Simulation summary

HSE06 ΔSCF on r2SCAN geometries run on diamond cubic Si (Fd-3m), C in an interstitial position paired with substitutional N, charge -1, atom: N with 3 Si at 1.76 to 1.78 Å, part of the defect (remark: such values missed their lab check; one k-point can split like atoms by about 0.3 eV) finished: N 1s core-level shift with respect to N_Si in the -1 charge state = -0.31 eV
r2SCAN+rVV10 run on a free-standing (101) film of 6 cation layers cut from polar orthorhombic (Pca21) HfO2, polar axis c, with 3 H2O taken up on each face and 1 × (H⁺ taken off on the positive face and H⁺ added on the negative face) per 36 Å² cell (remark: not checked against measurements) finished: cation layer 1 effective coordination number (layers numbered from the +P face) = 6.1, cation layer 2 effective coordination number (layers numbered from the +P face) = 7.0, cation layer 3 effective coordination number (layers numbered from the +P face) = 6.8, cation layer 4 effective coordination number (layers numbered from the +P face) = 6.8, cation layer 5 effective coordination number (layers numbered from the +P face) = 6.9, cation layer 6 effective coordination number (layers numbered from the +P face) = 6.5
optB88-vdW//rev-vdW-DF2 run on H-elimination step BHN(C(CH3)(NCH3))(CH3)(ad) → BN(C(CH3)(NCH3))(CH3)(ad) + H(ad) on Ru(10-15) (remark: not checked against measurements; a bond is so stretched that an adsorbate may be little more than its pieces) finished: energy change of the surface reaction, each species adsorbed on its own = -0.53 eV
RPBE run on Au-substituted Cu(111) with 25% Au in the first atomic layer (remark: the added element's arrangement is assumed) finished: work function φ = 4.8 eV